DFT results

Compound, Case, Method, Remark, Lowest principal value of the saddle's elastic dipole less the ground state's orientation average (positive if it expands the crystal) [eV], Middle principal value of the saddle's elastic dipole less the ground state's orientation average (positive if it expands the crystal) [eV], Highest principal value of the saddle's elastic dipole less the ground state's orientation average (positive if it expands the crystal) [eV]
4H-SiC, "Va_Si-mediated Ge_Si diffusion, path: the lowest for long-range travel within one plane, charge -2", HSE06, a rival form or path lies close; the pair may not be bound; the supercell may bias an open shell's anisotropy; not checked against measurements, -15.7, -2.3, 13.3